Li$_3$BP$_2$O$_8$ in C2/c by r2SCAN -> modulus of rigidity 33 GPa, elastic modulus (E) 85 GPa